Simulation summary

DD-RSH-CAM run on rhombohedral YOF (space group R-3m), S on F's site (remark: the host's gap may be too wide; this method missed its lab check) finished: transition level above valence band (+1/-1) = 3.64 eV, transition level below conduction band (+1/-1) = 4.88 eV
DFT (r2SCAN) run on a-In-Ga-O (cation ratio In:Ga = 3:1), O atom (bonded to 4 In; 3.30 Å from the defect) at an O vacancy holding two H (charge +2; as one H on metal and a hydroxyl; the missing O was bonded to 2 In and 2 Ga; nearest metals Ga at 2.0 Å, In at 2.2 Å, Ga at 2.2 Å, In at 2.7 Å and Ga at 3.4 Å) (remark: not checked against measurements; a learned potential made the glass; without the cell's charged background, about 0.2 eV higher per unit of positive charge; with the core hole its sign may differ) finished: initial-state O 1s binding-energy shift (relative to its element's mean in the defect-free film) = 0.09 eV, initial-state O 1s binding-energy shift (relative to the same atom without the defect) = 0.10 eV